First-principles data

Within r²SCAN, the (001) surface plane of Ge2Si (P2/m) (9.7 Å slab, dangling bonds saturated with H) is found to have an ionization potential of 4.74 eV. A 2D sheet of PoHgSe2 (C2/m) (number of layers: 4) was studied in HSE06+D3, where its ionization potential equals 5.36 eV. The (11-20) surface plane of RbMgIrCl6 (P312) (6.3 Å thick) was studied in TASK, where its ionization potential equals 6.60 eV. Within HISS, the (010) surface plane of CsInBr3 (P-1) (7.5 Å thick) is found to have an ionization potential of 6.60 eV. Within N12, the (100) surface plane of BeHgZn3Te5 (Imm2) (4.3 Å thick) is found to have an ionization potential of 4.78 eV. Within rVV10, a 2D sheet of Hf2SSe3 (P2_1/m) (number of layers: 2) is found to have an ionization potential of 5.78 eV. The (11-20) surface plane of Mg2STe (R3m) (8.5 Å thick) was studied in r²SCAN+D4+SOC, where its ionization potential equals 5.83 eV. Within rVV10, a 2D sheet of InGaSe3 (C2/m) (number of layers: 2) is found to have an ionization potential of 5.97 eV. The (001) surface plane of gadolinium scandium oxide (GdScO3) (P2_1/m) (12.0 Å thick) was studied in HSE12s, where its ionization potential equals 6.65 eV. Within vdW-DF-C09, the (001) surface plane of Sr5Sn2 (C2/c) (8.4 Å thick) is found to have an ionization potential of 1.99 eV. Within LDA+U, a 2D sheet of TiP2O6F2 (P-3) (number of layers: 2) is found to have an ionization potential of 8.37 eV. Within optB88-vdW, yttrium on the lanthanum site in a sheet of LaFI2 (1 out of 9) is found to have an ionization potential of 6.45 eV. Within GGA-PBEsol, the (10-10) surface plane of Cs2SrMnBr6 (P-3m1) (20.0 Å thick) is found to have an ionization potential of 4.72 eV. A (10-10)-cut slab of Rb2LiCrI6 (approximately 14 Å thick, indexed in the ordered unit cell, with Br on the outermost I sites) was studied in r²SCAN, where its ionization potential equals 5.40 eV. Within HSE06, the (010) surface plane of Cd2HgSSe2 (Cmc2_1) (3.7 Å thick) is found to have an ionization potential of 6.04 eV. A neutral Se vacancy (site 1 of 4) in a sheet of Sn3GeS4Se4 (36-atom cell) was studied in GGA-PBEsol (remark: doubtful), where its ionization potential equals 5.54 eV.